DFT results

compound, system, functional, remark, result
wurtzite Al0.67Sc0.33N doped with 8.33% La on the cation sites, "(0001) film at +2% biaxial strain, one quasi-random Al28Sc16La4N48 cell, uniform polarization reversal through the layered hexagonal structure", r2SCAN, not checked against measurements, "ΔE_sw (switching barrier) 201.3 meV per formula unit; relative energy of the reversed state (initial state = 0, dopants not redistributed) 10.2 meV per formula unit; c-axis spontaneous polarization, half the polarization change on switching 92.6 μC/cm²"
wurtzite Al0.83Sc0.17N with Ga on 33.3% of the cation sites, "stress-free, one quasi-random Al24Ga16Sc8N48 cell, uniform polarization reversal through the layered hexagonal structure", PBEsol, not checked against measurements, "ΔE_sw (switching barrier) 216.1 meV per formula unit; relative energy of the reversed state (initial state = 0, dopants not redistributed) 1.6 meV per formula unit"
wurtzite ZnO with uncompensated vacancies on 6.25% of the O sites, "stress-free, Zn48O45 cell, lowest unconstrained path found for polarization reversal in 48 formula units", PBEsol, not checked against measurements, ΔE_sw (switching barrier) 55.9 meV per formula unit
ZrO2 (Pca2₁), "(111) film at +2% biaxial strain, uniform polarization reversal through the tetragonal structure", r2SCAN, not checked against measurements, "ΔE_sw (switching barrier) 27.6 meV per formula unit; c-axis spontaneous polarization, half the polarization change on switching 45.0 μC/cm²"
wurtzite AlN with In on 8.33% of the cation sites, "(0001) film at -3% biaxial strain, one quasi-random Al44In4N48 cell, lowest unconstrained path found for polarization reversal in 48 formula units", HSE06 on r²SCAN+rVV10 geometries, not checked against measurements, ΔE_sw (switching barrier) 100.0 meV per formula unit
"Hf0.5Zr0.5O2:Sn (Pca2₁, Sn on 18.8% of cation sites)", "stress-free, one quasi-random Hf13Zr13Sn6O64 cell, lowest unconstrained path found for polarization reversal in 32 formula units", PBEsol, not checked against measurements; the saddle is unconfirmed, ΔE_sw (switching barrier) 31.2 meV per formula unit
wurtzite AlN doped with 8.33% Gd on the cation sites, "(0001) film at +2% biaxial strain, one quasi-random Al44Gd4N48 cell, uniform polarization reversal through the layered hexagonal structure", LDA, not checked against measurements, "ΔE_sw (switching barrier) 252.8 meV per formula unit; relative energy of the reversed state (initial state = 0, dopants not redistributed) 0.6 meV per formula unit"
"HfO2:Ti (Pca2₁, Ti on 6.25% of cation sites)", "(111) film at -3% biaxial strain, one quasi-random Hf30Ti2O64 cell, uniform polarization reversal with oxygen crossing the cation planes, through Pbcm", PBEsol, not checked against measurements, "ΔE_sw (switching barrier) 120.8 meV per formula unit; relative energy of the reversed state (initial state = 0, dopants not redistributed) -4.8 meV per formula unit; c-axis spontaneous polarization, half the polarization change on switching 65.6 μC/cm²"
wurtzite GaN doped with 33.3% In on the cation sites, "(0001) film at 0% biaxial strain, one quasi-random Ga32In16N48 cell, lowest unconstrained path found for polarization reversal in 48 formula units", r²SCAN+rVV10, not checked against measurements, ΔE_sw (switching barrier) 109.6 meV per formula unit
ZrO2 (polar orthorhombic Pca2₁) doped with Ca on 3.12% of the cation sublattice and charge-balanced by vacancies on 1.56% of O sites, "(111) film at 0% biaxial strain, one quasi-random Zr31CaO63 cell, lowest unconstrained path found for polarization reversal in 32 formula units", LDA, not checked against measurements, ΔE_sw (switching barrier) 21.1 meV per formula unit
wurtzite Al0.75Sc0.25N with B on 8.33% of the cation sites, "(0001) film at -1% biaxial strain, one quasi-random Al32Sc12B4N48 cell, uniform polarization reversal through the layered hexagonal structure", HSE06 on r²SCAN+rVV10 geometries, not checked against measurements, ΔE_sw (switching barrier) 256.8 meV per formula unit
"polar orthorhombic HfO2 containing Ce on 6.25% of the cation sites in a planar arrangement, adjacent cation planes normal to the b axis being filled in turn", "stress-free, Hf30Ce2O64 cell, uniform polarization reversal with oxygen crossing the cation planes, through Pbcm", PBEsol, not checked against measurements, "ΔE_sw (switching barrier) 171.2 meV per formula unit; relative energy of the reversed state (initial state = 0, dopants not redistributed) -0.1 meV per formula unit; c-axis spontaneous polarization, half the polarization change on switching 69.0 μC/cm²"
wurtzite AlN doped with 33.3% Er on the cation sites, "stress-free, one quasi-random Al32Er16N48 cell, uniform polarization reversal through the layered hexagonal structure", r²SCAN+rVV10, not checked against measurements, "ΔE_sw (switching barrier) 202.2 meV per formula unit; relative energy of the reversed state (initial state = 0, dopants not redistributed) 1.9 meV per formula unit; c-axis spontaneous polarization, half the polarization change on switching 107.5 μC/cm²"
"polar orthorhombic Hf0.5Zr0.5O2 whose cation sites are 3.12% Gd and 3.12% Ga, with 1.56% of the O sites vacant to compensate", "stress-free, one quasi-random Hf15Zr15GdGaO63 cell, lowest unconstrained path found for polarization reversal in 32 formula units", HSE06 on r²SCAN+rVV10 geometries, not checked against measurements, ΔE_sw (switching barrier) 30.6 meV per formula unit
polar orthorhombic (Pca21) ZrO2 with Mg on 3.12% of the cation sites and compensating vacancies on 1.56% of the O sites, "(001) film at 0% biaxial strain, one quasi-random Zr31MgO63 cell, lowest unconstrained path found for polarization reversal in 32 formula units", LDA, not checked against measurements; the path passes a structure below both polar states, ΔE_sw (switching barrier) 30.1 meV per formula unit
wurtzite AlN doped with 27.1% Sc on the cation sites, "stress-free, one quasi-random Al35Sc13N48 cell, lowest unconstrained path found for polarization reversal in 48 formula units", r²SCAN+rVV10, not checked against measurements, ΔE_sw (switching barrier) 73.4 meV per formula unit
polar orthorhombic (Pca21) HfO2 with Mn on 6.25% of the cation sites and compensating vacancies on 3.12% of the O sites, "stress-free, one quasi-random Hf30Mn2O62 cell, uniform polarization reversal with oxygen crossing the cation planes, through Pbcm", HSE06 on r²SCAN+rVV10 geometries, not checked against measurements, ΔE_sw (switching barrier) 177.1 meV per formula unit
polar orthorhombic (Pca21) ZrO2 with Er on 6.25% of the cation sites and compensating vacancies on 1.56% of the O sites, "stress-free, one quasi-random Zr30Er2O63 cell, uniform polarization reversal with oxygen crossing the cation planes, through Pbcm", LDA, not checked against measurements, "ΔE_sw (switching barrier) 134.5 meV per formula unit; relative energy of the reversed state (initial state = 0, dopants not redistributed) 2.0 meV per formula unit; c-axis spontaneous polarization, half the polarization change on switching 66.6 μC/cm²"
ZrO2 (polar orthorhombic Pca2₁) doped with Al on 6.25% of the cation sublattice and charge-balanced by vacancies on 1.56% of O sites, "(001) film at 0% biaxial strain, one quasi-random Zr30Al2O63 cell, uniform polarization reversal with oxygen crossing the cation planes, through Pbcm", r²SCAN+rVV10, not checked against measurements, "ΔE_sw (switching barrier) 132.0 meV per formula unit; relative energy of the reversed state (initial state = 0, dopants not redistributed) 16.0 meV per formula unit; c-axis spontaneous polarization, half the polarization change on switching 73.6 μC/cm²"
wurtzite AlN co-doped with Ca (4.17% of cation sites) and Hf (4.17% of cation sites), "stress-free, one quasi-random Al44Ca2Hf2N48 cell, lowest unconstrained path found for polarization reversal in 48 formula units", r2SCAN, not checked against measurements, ΔE_sw (switching barrier) 76.3 meV per formula unit
Hf0.5Zr0.5O2 (polar orthorhombic Pca2₁) doped with Gd on 6.25% of the cation sublattice and charge-balanced by vacancies on 1.56% of O sites, "stress-free, one quasi-random Hf15Zr15Gd2O63 cell, uniform polarization reversal with the polar and spacer layers swapping roles", LDA, not checked against measurements, "ΔE_sw (switching barrier) 42.3 meV per formula unit; relative energy of the reversed state (initial state = 0, dopants not redistributed) 19.7 meV per formula unit; c-axis spontaneous polarization, half the polarization change on switching 50.8 μC/cm²"
polar orthorhombic (Pca21) Hf0.5Zr0.5O2 with Sr on 6.25% of the cation sites and compensating vacancies on 3.12% of the O sites, "stress-free, one quasi-random Hf15Zr15Sr2O62 cell, lowest unconstrained path found for polarization reversal in 32 formula units", r2SCAN, not checked against measurements, ΔE_sw (switching barrier) 28.0 meV per formula unit
wurtzite GaN doped with 16.7% La on the cation sites, "(0001) film at -1% biaxial strain, one quasi-random Ga40La8N48 cell, lowest unconstrained path found for polarization reversal in 48 formula units", LDA, not checked against measurements, ΔE_sw (switching barrier) 79.0 meV per formula unit
wurtzite Al0.75Sc0.25N:Hf with 6.25% cation-site substitution and 2.08% of cation sites vacant for charge compensation, "stress-free, one quasi-random Al32Sc12Hf3N48 cell, lowest unconstrained path found for polarization reversal in 48 formula units", HSE06 on r²SCAN+rVV10 geometries, not checked against measurements, ΔE_sw (switching barrier) 50.1 meV per formula unit